Simulation summary

[r2SCAN meta-GGA] Os2Sc in Fd-3m: electronic DOS in a window of about ±0.2 eV centered on the Fermi energy = 0.933 states/eV per atom, Hill shear modulus = 37.86 GPa, isotropic Young's modulus in the Voigt–Reuss–Hill (VRH) scheme = 108.1 GPa, elastic stiffness c11 = 262.0 GPa, elastic stiffness c12 = 241.8 GPa, elastic stiffness c44 = 83.82 GPa
[WC] Ga4As3Sb in P-43m: Hill shear modulus = 36.27 GPa, isotropic Young's modulus in the Voigt–Reuss–Hill (VRH) scheme = 90.96 GPa, elastic stiffness c11 = 95.99 GPa, elastic stiffness c12 = 44.45 GPa, elastic stiffness c44 = 45.60 GPa, ν_VRH = 0.254
[r2SCAN meta-GGA] Ir2NiSe4 in C2/m, -2.4% uniaxial strain along [001]: theoretical electronic band gap = 0.0 eV
[rMS-RPBEl] CaSr2Ba3O6 in C2 (remark: doubtful): average electron effective mass = 0.55 mₑ